According to LDA, Rb4AuI3 (Cmmm, orthorhombic) has a calculated band gap of 3.27 eV.
At the PBEsol level, ordered In1.5Al0.5AsBi (Fmm2, orthorhombic) shows a calculated band gap of 0.00 eV.